Computed values

crystal; symmetry; system; experimental value; theory; remark; result
MgCdC2N4; R-3m; -; -; PET-OMat-S (machine-learned potential); -; "C44 15.03 GPa; isotropic Poisson ratio (VRH) 0.354"
AuCNO; #6; -; -; rev-vdW-DF2; doubtful; directionally averaged hole effective mass (harmonic mean) 2.274 m_e
I₆KMnSnTl; #146; at the lattice parameters of TlAgMnSnI₆; -; PBEsol; -; calculated band gap E_g 0.67 eV
FeGa₂IrLa; #119; -; -; PBEsol; -; volume per atom 17.9 Å³ per atom
HfIr₂O₈V; #21; -; -; LDA; -; DOS near E_F (about ±0.4 eV) 0.515 states/eV per atom
Co₂Fe₈MnNi; #25; at the lattice parameters of MnFe₈Pt₂Ni; -; PBEsol; doubtful; calculated band gap E_g 0.00 eV
Ti2TaMoC3; P-1; -; -; r2SCAN; -; DOS near E_F (about ±0.4 eV) 0.416 states/eV per atom
AuGeSn₂Sr; #107; -; -; PET-OMAD-S (machine-learned potential); -; volume per atom 25.0 Å³ per atom
Hf₃NbO₈; #65; +2% [001] uniaxial strain; -; MACE-MPA-0 (machine-learned potential); -; "elastic strain energy 2.620 meV per atom; uniaxial stress σ (positive in tension) 3.770 GPa"
AgSbSn; #156; -0.5% (0001) biaxial strain; -; vdW-DF2; -; volume per atom 30.1 Å³ per atom
NiPbY; #194; -; -; r2SCAN+rVV10; -; ΔE_f -0.48 eV atom⁻¹
HfPtS₈TiZr; #10; -; -; rev-vdW-DF2; -; volume per atom 20.5 Å³ per atom
Rb3TaSe4; I-43m; -; -; r2SCAN; -; directionally averaged hole effective mass (harmonic mean) 1.271 m_e
Cd₄Hg₂S₃Se₃; #156; -0.8% (0001) biaxial strain; -; PBEsol; -; calculated band gap E_g 0.00 eV
AgIn₂Sb; #38; -; -; PBEsol; -; ΔE_f 0.07 eV atom⁻¹
La2YCu3O6; C2/m; +3% biaxial strain in the (001) plane, other dimensions held; -; LDA; doubtful; CBM effective mass 0.69 m_e
CMn₂; #12; ↑↑↓↓ spin order; -; HSE06; doubtful: it includes the strain energy of another functional's geometry; energy difference ΔE with respect to the FM-initialised solution 57.31 meV per Mn atom
Co₂FePt; #123; -; -; PBEsol; -; "mass per unit volume 12.85 g/cm3; mean nearest-neighbour distance 2.562 Å; lattice parameter along the a axis 3.631 Å; c lattice constant 3.616 Å; ⟨d⟩ from the Pt site to its 12 NNs 2.564 Å"
Cs2ZrClBr5; I4mm; -; -; PET-MAD-S 1.6 (machine-learned potential); without LO-TO splitting; ω_max(Γ) 298 cm-1
CaMg2Ir; Cmcm; -0.5% biaxial strain in the (001) plane; -; LDA; -; DOS near E_F (about ±0.2 eV) 0.400 states/eV per atom
ordered TaMo₀.₅W₀.₅SiC₃; #8; -; -; PBEsol; -; calculated band gap E_g 0.00 eV
cobalt disilicide (CoSi₂); #140; -; CoSi2 (Fm-3m): formation enthalpy = -24.6 kcal/mol (298 K); OFR2; -; ΔE_f -0.30 eV atom⁻¹
CrIr₃; #221; -; -; PET-OMat-S (machine-learned potential); -; volume per atom 13.9 Å³ per atom
Ag₂CuIn₂; #12; -; -; LDA; -; DOS near E_F (about ±0.2 eV) 0.272 states/eV per atom